Compound  Symmetry  Theory  Result
TlUH2Cl8  P-1  r2SCAN+rVV10  first-neighbor distance r(H–Cl) 1.30 angstrom; first-neighbor distance r(U–Cl) 2.51 angstrom; first-neighbor distance r(Tl–Cl) 3.12 angstrom
MnPaCl6  P-31m  r2SCAN+U+rVV10  cell volume per atom 29 Å3/atom
Rb2CO3 (dirubidium carbonate)  P21/c  r2SCAN + spin-orbit coupling  spin splitting ΔEVB 0.00 meV; α (VB spin splitting) 0.00 eV Å; spin-orbit-induced spin splitting in the conduction band 0.00 meV; conduction band spin splitting parameter αc 0.00 eV Å
SrLaRh2Al4  Amm2  r2SCAN  first-neighbor distance r(Rh–Al) 2.54 angstrom; first-neighbor distance r(La–Rh) 2.83 angstrom; first-neighbor distance r(Sr–Rh) 2.92 angstrom